DFT results

1. CuInSnTeSe3 (space group P1): revM06 (remark: doubtful: it includes the strain energy of another functional's geometry) enthalpy of mixing ΔH_mix from the I-4 end members CuInSnTe4 and CuInSnSe4 9.385 meV atom⁻¹